First-principles data

crystal  symmetry  method  density [g/cm³]  energy above competing phases [meV/atom]  cohesive energy [eV/atom]  states at Fermi level [per eV per atom]
FeIr4Zn3  Im-3m  r2SCAN  15.74  35  4.90  0.41